Calculated properties

Q: What does DFT-r2SCAN give for an O atom (bonded to 1 In and 3 Zn; 2.46 Å from the defect) at an O vacancy (charge +2; the missing O was bonded to 2 Ga and 3 Zn; nearest metals Zn at 2.1 Å, Ga at 2.2 Å, Zn at 2.4 Å, Zn at 2.4 Å and Ga at 2.8 Å) in low-density amorphous InGaZnO4 (5.53 g/cm³) (remark: such values missed their lab check; a learned potential made the glass; includes a lasting rearrangement of the glass)?
A: The electric quadrupole coupling constant C_Q of the O-17 nucleus is 2.62 MHz and the asymmetry parameter of the nuclear quadrupole interaction is 0.49.